Computed values

When NbMo (B2) at Mo richness 0.28 is calculated with our DFT code (PBE, five facets), the γ_avg is 2.33 J m⁻², the work function spread is 337 meV and the avg. surface stress is 1.75 N/m. When YMg (B2) at Mg richness 0 is calculated with Quantum ESPRESSO (PBE, unrelaxed), the γ_avg is 0.958 J m⁻², the percentage of {100} facets is 39.3 % and the area fraction of the dominant facets is 58.7 %.